Computed values

Q: What does r²SCAN+rVV10 on rev-vdW-DF2 geometries give for an ordered monolayer of the thiol C2H6S (R-SH → RS* + H*, R = ethyl, H* on a surface anion) on clean wurtzite ZnO(10-10) slab (surface density 4.47 molecules per nm², 3 in each cell) (remark: not checked against measurements)?
A: The reaction energy per molecule (from the uncoated surface and the gas, negative if favourable) is -2.06 eV.